Simulation summary

Crystal, System, Method, Remark, Oxygen character of the conduction band edge [%], CBM spin splitting (minority − majority) [eV]
"O-doped AlAs (F-43m, 3.4×10²⁰ cm⁻³, 1.56% of As sites substituted)", "periodic array of neutral dopants, at the undoped r2SCAN lattice, site symmetry 3m, no spin-orbit coupling", TASK on r2SCAN geometries, not checked against measurements, 0.7, 0.046